Computed values

Formula; Space group; Case; Method; Calculated Eg [eV]; experiment
SbNbTe4; Imma; -; mBJ; 0.00; -
monoclinic In6Se7; P2_1/m, #11; +1.6% uniaxial strain parallel to [010]; HSE06; 0.50; unstrained In6Se7 (monoclinic, In6Te7 type, P21/m): band gap = 0.34 eV (indirect)
monoclinic Ga3SeS2; C2/m, #12; -; r2SCAN+rVV10; 1.66; -
KInHf2O6; P4/mmm; -; SCAN; 0.43; -